First-principles data

Calculations on Y4Te3Se5 (Fmm2) with r2SCAN meta-GGA yield an average nearest-neighbor distance around Se (CN = 5) of 3.043 angstrom.